DFT results

According to r²SCAN+rVV10, Pt2Te3 (R-3m) has a dω/dP of the highest-frequency phonon of 1.9 cm-1/GPa, a Grüneisen parameter of the highest-frequency mode of 0.56, a γ_min for phonon modes with ω ≥ 50 cm-1 of 0.1 and an elastic bulk modulus of 52 GPa.

At the DFT-r2SCAN level, InAuNb4 (Cmmm) shows a superconducting pairing gap of 0.10 meV, a λL of 47 nm, a coherence length ξ of 780 nm, an electronic heat capacity coefficient renormalised by electron-phonon coupling of 12 mJ/(K² mol of formula units), a spin-summed Fermi-level DOS of 0.56 per eV per atom and a plasma frequency of 5.1 eV.

At the DFT-r2SCAN level, Cr4InAgS8 (F-43m) shows a maximum phonon frequency of 387 cm^-1, an average phonon frequency ⟨ω⟩ of 238 cm^-1, a TD derived from the average phonon frequency of 456 K, a width of the largest phonon bandgap of 8 cm^-1, a zero-point energy of 44.2 meV/atom and a cv at 298 K of 0.450 J/(g K).

According to r²SCAN+rVV10, Y2SeS2 (Immm) has an E_f of -2.3 eV atom⁻¹.